[HSE06] a Si dangling bond (backed by three C) near the interface of SiO2 on the polar faces of 4H-SiC, 0.8 Å into the 4H-SiC from interface 1, the Si face, (0001), of 4H-SiC against SiO2, total charge 0, reaction: Si-H + H′2 → Si-H′ + HH′ (remark: one path at one site in one model; an end point may not be fully relaxed; the products have a lower arrangement; this method missed its lab check): energy of the final state relative to the neutral passivated site alone and H2 in the gas = 0.19 eV
[r²SCAN-D4//ωB97X-D3(BJ)] pre-reactive complex of the abstraction RhH(PF3)4 + Cl → Rh(PF3)4 + HCl in the gas phase, multiplicity: doublet (remark: not checked against measurements): enthalpy at 298 K relative to the separated reactants = -131.6 kJ/mol
[PBEsol] (101)-oriented alpha-cristobalite SiO2 with 4.9 Q3 Si-OH surface sites per nm², band of the O-H stretch of OH bonded to Si (one mode per cell) at the reacting site after the step Hf-O-H* + TiCl4 → Hf-O-TiCl3* + HCl (earlier: HfCl4 binds at O-H and loses Cl as HCl, then H2O replaces the grafted group's Cl with OH, releasing HCl (three times)), lateral cell size 1.6 nm² (remark: such values missed their lab check in r2SCAN+rVV10; the product may have lower forms): harmonic wavenumber = 3649 cm-1
[r²SCAN ΔSCF on r²SCAN+rVV10 geometries] bare Co(0001), Ti atom (in Cl3Ti; bonded to 3 Cl, and to 2 Co of the surface) of the adsorbed product of the step TiCl4 → TiCl3* + Cl*, coverage 1.19 per nm² (remark: not checked against measurements; the product may have lower forms; about the mean of a spin-split line; less sure for a transition metal in a compound): core-level Ti 2p3/2 binding-energy shift (relative to Ti bonded to 4 Cl in gaseous TiCl4, after adding the adsorbate-free surface's work function) = -5.51 eV, initial-state part of the Ti 2p3/2 shift (relative to Ti bonded to 4 Cl in gaseous TiCl4, after adding the adsorbate-free surface's work function) = -1.41 eV, final-state (screening) part of the Ti 2p3/2 shift (relative to Ti bonded to 4 Cl in gaseous TiCl4, after adding the adsorbate-free surface's work function) = -4.10 eV
[r²SCAN+rVV10 with HSE06 band edges + a hydrogenic model with r²SCAN's band mass] rhombohedral bismuth(III) selenide (R-3m), H at an interstitial site, under the most favourable growth conditions for the dopant, Δμ_H = -0.71 eV relative to the elemental phase (remark: a lower state may be missing; not checked against measurements): formation energy with Fermi level at valence band top (charge 0) = 1.52 eV
[r2SCAN] NbP (niobium phosphide) (I41md), free-standing (100) nanofilm (thickness 1.84 nm), number of atomic layers N = 11 (remark: not checked against measurements; magnetic here, unlike the bulk, perhaps spuriously): excess energy over the bulk crystal (0 K) = 0.301 eV/atom, excess energy per nominal surface area (0 K) = 2.76 J/m²
[ωB97X-D3(BJ)] transition state for conversion of SiHCl2NH2 and NH3 into SiCl2(NH2)2 and H2 by homogeneous vapor-phase protonolysis, on the singlet potential energy surface: H-H distance (forming bond) = 1.09 Å, H-H Mayer bond order (forming bond) = 0.43
[r2SCAN] monoclinic zirconium dioxide (P21/c), C replacing O next to Nb replacing Zr, charge -1, on the O site with 4 Zr at 2.15 to 2.27 Å, atom: Nb with 1 C at 1.93 Å and 6 O at 2.03 to 2.28 Å, part of the defect: Bader charge of Nb (ground state) = 2.49 e
[ωB97X-D3(BJ)] gas-phase reaction (MeCp)PtMe3 + HBr → Pt(CH3)3Br + MeCpH, MeCpH: 1-methylcyclopentadiene: activation entropy at 298 K and 1 bar (from separated reactants, singlet path) = -152.8 J/(mol K), zero-point contribution to the activation enthalpy (from separated reactants, singlet path) = 6.8 kJ/mol
[r²SCAN-D4/SMD//B3LYP-D4] aqueous Si(OH)3-OPO(OH)2 + H3PO4 reaction (Si–O cleavage, cluster model of phosphosilicate glass), 3 additional explicit water molecules, 1 M etchant, associative mechanism (remark: this method missed its lab check): Gibbs energy of the product complex relative to the separated reactants (25 °C) = -27.0 kJ/mol
[r²SCAN+rVV10//rev-vdW-DF2] Ni(CO)4 adsorbed on Si-terminated NiSi2(111) precovered with 5.2 H per nm², 1.15 nm² cell (remark: the same calculation in rev-vdW-DF2 missed its lab check on clean surfaces; an adsorbed state may be short-lived): adsorption energy (negative if bound) = -0.41 eV, change in adsorption energy from the clean surface (positive if weaker) = 0.02 eV
[r²SCAN+rVV10] Ge(111), with one H on each top Ge atom, etch step (*Ge)Ge(OH)3 + H2O(g) + NH3(g) → *GeH + Ge(OH)4(g) + NH3(g) (H2O breaking the last Ge-Ge back bond, with NH3 as the proton's relay; once the site has reacted with 2 H2O), 1.25 nm² cell (remark: not checked against measurements; may include the relief of strain in an etched pit): reaction energy (from the separated reactants to the separated products) = 0.01 eV, reaction energy (from the separated reactants to the adsorbed products, before desorption) = -0.71 eV, desorption energy of both gaseous products = 0.72 eV
[r2SCAN] dangling bond on a Ge atom back-bonded to three Ge atoms, with O added, near the interface between GeO2 and Ge(001), z = 1.4 Å into Ge, with z = 0 at interface 2 (remark: one site in one model; the site was built around H, so may be tight; a lower structure may be missing; the passivant also bonds to other atoms; not checked against measurements): binding energy (positive if bound) relative to a free O atom (charge -1 before and after) = 4.94 eV, binding energy (positive if bound) relative to a free O atom (Fermi level at the VBM of Ge) = 4.94 eV, binding energy (positive if bound) relative to a free O atom (Fermi level at mid-gap of Ge) = 4.94 eV, binding energy (positive if bound) relative to a free O atom (Fermi level at the CBM of Ge) = 4.94 eV
[RPBE] Re_4/θ-TaN(0001) with 1 ML NH occupying the next N sites, lowest-energy geometry found, no chemical reaction with the support (remark: the same calculation in r2SCAN+rVV10 missed its lab check; rests on an intact structure that is metastable against reacting with the surface; an idealized termination): binding energy per atom against isolated adatoms (positive if bound) = 1.43 eV, energy to detach one atom as an isolated adatom = 1.20 eV, energy per atom relative to the bulk metal = 3.33 eV, binding energy per atom against free atoms (positive if bound) = 3.71 eV, energy to split into adsorbed clusters of 2 and 2 atoms = 1.75 eV
[r²SCAN+rVV10] bilayer of GaSe-type GaInSe2 (Se-Ga-In-Se from the bottom) on GaSe-type GaInSe2 (Se-In-Ga-Se from the bottom) midway between AbbA BaaB and AbbA CbbC stacking, stacking written from the bottom layer up, anion sites capitalized (remark: not checked against measurements): energy relative to AbbA BaaB stacking = 16.06 meV per unit cell, interlayer spacing between the facing atomic planes = 3.364 Å
[rev-vdW-DF2//r²SCAN+rVV10] LiF(100) surface, ligand transfer F* + TaCl5 → Cl* + TaFCl4, which hands Cl to a top Li atom (originally bonded to 5 F), lateral cell area of 1.18 nm² (remark: not checked against measurements): adsorption energy before reaction (negative if bound) = -1.09 eV, reaction energy (from the separated reactants to the separated products) = 0.09 eV, reaction energy (from the separated reactants to the adsorbed products, before desorption) = -0.76 eV, desorption energy of the gaseous product = 0.85 eV
[PBEsol] perovskite SrZrO3 with 1 Sr replaced by La and 1 O by N in a supercell of 8 formula units, minimum-energy configuration among those sampled, fully optimized, Pm symmetry, a ≤ b ≤ c in pseudocubic notation, monodomain, clamped-cell response at 0 K (remark: the same calculation in r2SCAN+rVV10 missed its lab check; the cell is polar, so this may be a frozen ferroelectric's response): mean static permittivity = 39.5, static permittivity along a = 38.5, static permittivity along b = 37.8, static permittivity along c = 42.3
[r2SCAN] amorphous In-Ga oxide (In:Ga = 3:1), In atom (bonded to 6 O; to 5 O without the defect; 3.76 Å from the defect) at interstitial H (charge -1; as H on metal; nearest metals Ga at 1.6 Å, In at 2.4 Å, In at 3.1 Å, In at 3.3 Å and Ga at 3.6 Å) (remark: not checked against measurements; a learned potential made the glass; usually not the lowest form at this charge; includes a lasting rearrangement of the glass; without the cell's charged background, about 0.2 eV higher per unit of positive charge; with the core hole its sign may differ): initial-state In 1s binding-energy shift (relative to its element's mean in the defect-free film) = 0.32 eV, initial-state In 1s binding-energy shift (relative to the same atom without the defect) = 0.35 eV
[r2SCAN] Pt (platinum) (Fm-3m), (311) face, outermost Pt atom of a relaxed 1×1 slab, thickness 15.4 Å, interlayer spacing 1.19 Å at the cleavage plane (remark: a lower, probably false magnetic state was set aside): outward displacement from the bulk site = -0.18 Å, lateral displacement from the bulk site = 0.20 Å, Bader charge = -0.04 e, shortest Pt-Pt distance = 2.658 Å
[HSE06] 4H-silicon carbide (P63mc), antisite C on the Si sublattice next to vanadium replacing Si, 4H polytype, charge 0, spin 1/2, on the quasi-cubic site of Si and the quasi-cubic site of Si, about C1 symmetry, nucleus: Si with 4 C at 1.87 to 1.89 Å, 3.14 Å from the atom with the most spin: net spin on the atom (in its Voronoi cell) = 0.010 electrons, net s spin on the atom (in its PAW sphere) = 0.003 electrons, net p spin on the atom (in its PAW sphere) = 0.006 electrons
[r²SCAN-D4/SMD//B3LYP-D4] reaction of Hf(OH)3-NHHf(OH)3 (a model cluster for the oxidized hafnium nitride surface) with H2O2 in water that breaks the Hf–N bond without O–O cleavage, with 3 extra explicit water molecules and 1 M etchant, route where the new group first attaches to the metal (remark: this method missed its lab check; the metal has fewer neighbors than in many solids, so may react far more easily than its film; the metal may hold too few waters; ωB97M-V's barriers on metals are below measured ones; forms with a further bridge, which can be much lower, were left out): log10 of the Eyring rate per bond in s⁻¹ (25 °C, 1 mol/L of etchant) = 1.9
[PBE0-D3(BJ)//ωB97X-D3(BJ)] the gas-phase ligand exchange Sb(N(CH3)2)3 + Si2H6 → SbH(N(CH3)2)2 + CH3N(CH3)SiH2SiH3 (remark: not checked against measurements): activation enthalpy at 298 K (from separated reactants, singlet path) = 41.6 kJ/mol
[LAK on r²SCAN geometries] a-InGaZnO (In:Ga:Zn = 5:1:6), O atom (bonded to 4 In; 2.92 Å from the defect) at an O vacancy (charge 0; the missing O was bonded to 3 In; nearest metals In at 1.5 Å, In at 2.2 Å, In at 2.6 Å, In at 3.5 Å and Zn at 3.5 Å) (remark: such values missed their lab check; a learned potential made the glass; includes a lasting rearrangement of the glass): quadrupole coupling C_Q of ¹⁷O = 2.77 MHz
[r²SCAN molecular dynamics] (0001) surface of β-Si3N4 bearing 6.0 NH2 and 6.0 NH per nm², with 4.0 NH2 per nm² replaced by Cl, one impact of a neutral 25 eV Ar atom, impinging normally, impact parameters 1.45 Å (Cl, 0.3 Å above the top) and 1.65 Å (H, 0.8 Å below the top), slab 0 K (remark: one trajectory, not a mean): greatest depth of the Ar (below the host's highest atom, negative above it) = 0.31 Å, closest approach of the projectile to any Cl atom = 1.95 Å, closest approach of the projectile to any H atom = 1.80 Å, closest approach of the projectile to any N atom = 1.84 Å, closest approach of the projectile to any Si atom = 2.26 Å, greatest recoil energy of any of the slab's Si atoms = 2.29 eV